Simulation summary

Al9Bi2CaSb7Te in R3m, #160 by r2SCANh => ΔH_f -0.38 eV/atom
silicon carbide in P63, #173, start: r²SCAN, carriers: holes by G0W0 from r2SCAN => m_h* (G0W0, lightest direction) 0.31 m_e, G0W0 hole effective mass along the heaviest direction 1.41 m_e, assured hole DOS mass m_dh from single-shot GW 0.80 m_e, hole complexity factor (G0W0) 1.4, assured N_v*K* for holes from single-shot GW 1.4
Rb2UWSb2O12 in P2 by r2SCAN => rigidity modulus 21 GPa, elastic modulus 56 GPa
NaO6PbVZr in R3m, #160 by r2SCAN => bulk elastic modulus 111 GPa
Mg6Pd3Sn in P-3m1 by r2SCAN => ΔH_f -0.47 eV/atom
Br2Cl3I2Nb3Te in Cm, #8 by r2SCAN+rVV10 => net spin moment 0.00 μ_B/atom
Ge5P12Se5 in Pm by HSE06 => calculated band gap 1.07 eV
GeK2Pt2 in Immm, #71 by PBEsol => electrical resistivity of a square nanowire 8 nm wide at 300 K 20.0 μΩ cm